Calculations on an O atom (bonded to 2 Ga and 1 Zn; 3.31 Å from the defect) at an O vacancy (charge 0; the missing O was bonded to 1 Ga and 3 Zn; nearest metals Zn at 1.5 Å, Ga at 2.2 Å, Zn at 2.4 Å, Zn at 2.6 Å and Ga at 3.1 Å) in amorphous multicomponent oxide with In, Ga and Zn cations in a mole ratio of 1:3:6 with LAK on r2SCAN geometries (remark: such values missed their lab check; a learned potential made the glass; it may ionize in a larger cell) yield a nuclear quadrupole coupling constant C_Q of ¹⁷O of 2.80 MHz.
Calculations on an O atom (bonded to 2 Ga and 1 Zn; 3.04 Å from the defect) at an O vacancy with one H 3.4 Å away (charge -1; as H on metal; the missing O was bonded to 1 Ga and 2 Zn; the metals nearest to the vacant site are Zn at 1.6 Å, Zn at 1.7 Å, Zn at 2.1 Å, Zn at 2.2 Å and Zn at 3.3 Å) in amorphous multicomponent oxide with In, Ga and Zn cations in a mole ratio of 1:1:4 with r2SCAN (remark: such values missed their lab check; a learned potential made the glass; it may ionize in a larger cell; metals trap two of the electrons, and in HSE06 such forms are almost never as stable as charge +1; includes a lasting rearrangement of the glass) yield a nuclear quadrupole coupling constant C_Q of ¹⁷O of 4.55 MHz and an EFG tensor asymmetry of 0.44.
With LAK on r2SCAN geometries, we obtain for an O atom (bonded to 1 In and 3 Zn; 3.07 Å from the defect) at an O vacancy (charge +2; the missing O was bonded to 2 In and 2 Zn; nearest metals In at 2.4 Å, Zn at 2.5 Å, Zn at 2.7 Å, In at 2.8 Å and Zn at 2.9 Å) in amorphous oxide of In and Zn in the atomic ratio 1:2 (remark: such values missed their lab check; a learned potential made the glass; includes a lasting rearrangement of the glass) a nuclear quadrupole coupling constant C_Q of ¹⁷O of -1.39 MHz.
With HSE06 on r2SCAN geometries, we obtain for an O atom (bonded to 2 In and 1 Ga; 3.99 Å from the defect) at interstitial H (charge -1; as a hydroxyl; nearest metals Zn at 2.2 Å, Zn at 2.4 Å, Zn at 2.5 Å, In at 3.0 Å and In at 3.1 Å) in amorphous In-Ga-Zn oxide (In:Ga:Zn = 3:2:1) (remark: such values missed their lab check; a learned potential made the glass; the structure isn't a minimum in HSE06; it may ionize in a larger cell; metals trap two of the electrons, and in HSE06 such forms are almost never as stable as charge +1) a nuclear quadrupole coupling constant C_Q of ¹⁷O of 5.60 MHz.